Computed values

## interface of Zn0.4375Mg0.5625S0.5625Se0.4375 with AlAs1−xSbx (x = 0.0625) on GaAs(110)
HSE06 with spin–orbit coupling results
remark: this method failed a lab check: barrier for electrons
CBO (AlAs0.9375Sb0.0625 − Zn0.4375Mg0.5625S0.5625Se0.4375): -0.029 eV

## interface of InxAl1−xP (x = 0.625) with InxGa1−xAs (x = 0.125) on In0.125Al0.875As(001)
HSE06 with spin–orbit coupling results
CBO (In0.125Ga0.875As − In0.625Al0.375P): -0.562 eV
VBO (In0.625Al0.375P − In0.125Ga0.875As): -0.661 eV
calculated energy gap of In0.625Al0.375P: 2.245 eV
calculated energy gap of In0.125Ga0.875As: 1.023 eV